We ran rev-vdW-DF2 on the band of the O-H stretch of hydrogen-bonded OH bonded to Si (the higher in wavenumber of 2 such; one mode per cell) at the reacting site after the step Ru(chd)(CO)3 → Ru(chd)(CO)2* + CO (chd = 1,3-cyclohexadiene) on hydroxylated (101) face of α-cristobalite SiO2 with 4.9 OH nm⁻² present as single silanols (1.6 nm² cell) (remark: the product may have lower forms) and found that its mean length of the stretching bonds is 0.976 Å.